{"formula": "bare W(110)", "case": "C atom (bonded to H, 2 C and Mo; C-C 1.45 to 1.48 Å, C-Mo 2.27 Å) of intact adsorbed Mo(C6H6)2, coverage 0.88 per nm²", "xc": "PBEsol ΔSCF on r2SCAN+rVV10 geometries", "remark": "its lab check passed, but had no case like this; partly dissociated, with a bond stretched by over 18%", "core-level C 1s binding energy (from the Fermi level, calibrated to one measured line) [eV]": 283.87}
{"formula": "gaseous Pt(CH3O)F5", "xc": "PBE0-D3(BJ)//ωB97X-D3(BJ)", "remark": "the singlet is spin-contaminated, so the true gap may be twice this; a species has a lower, rearranged form; strong spin-orbit coupling is left out", "energy of the singlet relative to the triplet [kJ/mol]": 4.8}
{"formula": "Ta2AlC", "sg": "P63/mmc, #194", "case": "silver replacing tantalum (Ag_Ta)", "xc": "r2SCAN meta-GGA", "magnetic moment of Ag [μB]": 0, "relaxation volume [Å³]": 3.6, "shortest Ag-Al distance [Å]": 2.54, "shortest Ag-C distance [Å]": 2.61, "shortest Ag-Ta distance [Å]": 3.10}
{"formula": "the aqueous cleavage of the Si-O bond of Si(OH)2F-OSi(OH)3 (a cluster model of SiO2) by water", "case": "2 further explicit waters, in pure water, associative path", "xc": "r2SCAN-D4/SMD//B3LYP-D4", "remark": "this method missed its lab check; the change with temperature is unreliable", "log10 of the Eyring rate per bond in s⁻¹ (80 °C, in pure water)": 4.3, "log10 of the Eyring rate per bond in s⁻¹ (160 °C, in pure water)": 3.9}